First-principles data

[LDA (VWN)] LaPd4Hg (space group F-43m): DOS within ~0.4 eV of EF = 0.430 states/eV per atom
[r2SCAN] Ga4NAs3 (space group Amm2), neutral Ga self-interstitial (Ga_i), 32 atoms/cell: DOS within ~0.4 eV of EF = 0.086 states/eV per atom
[rMS-RPBEl] (001) Hf4S surface (space group P2/c), 11.4 Å slab: computed band gap = 0.00 eV
[PBEsol] (010) Cs2PdS2 surface (space group Immm), 11.0 Å slab: E_vac − E_CBM = 3.22 eV
[PBEsol+DMFT] LaRhBN (space group P4/nmm): largest screened d-shell local moment in the paramagnetic phase = 0.030 μ_B, instantaneous d-shell moment (maximum over sites) = 1.222 μ_B, m*/m_band = 1.024
[PBEsol] Au2Cu8Ge, (100) surface slab, around 13 Å in thickness, indices relative to the ordered structure's axes, outermost Au exchanged for Hg: computed band gap = 0.00 eV
[HSE06] NaIrPb2O6 (space group R3), V substituting for Pb (site 1 of 2), 1 in 6: DOS within ~0.4 eV of EF = 0.314 states/eV per atom
[rVV10] NbV3Te8 (space group R-3m), ultrathin sheet, 1L: DOS within ~0.2 eV of EF = 0.595 states/eV per atom, degree of spin polarisation around EF = 35.36 %, largest atomic spin magnetic moment = 1.247 μ_B
[PBEsol] damiaoite (PtIn2), (311) surface plane, 3.8 Å slab: DOS within ~0.2 eV of EF = 0.744 states/eV per atom
[HSE06] Zr3AlN2 (space group P63/mmc), C replacing N (C_N), 1/12 substitution: substitution energy = 1.59 eV
[PET-MAD-S 1.6 (machine-learned potential)] Ca2PF (space group Pmmn), (010) surface, 10.6 Å film: surface energy = 0.86 J/m^2
[LDA] In7AlPAs7 (space group Pmm2), neutral In vacancy (site 4 of 7), 32-atom cell, from the pure elements (remark: doubtful: it includes the strain energy of another functional's geometry): defect formation energy = 3.79 eV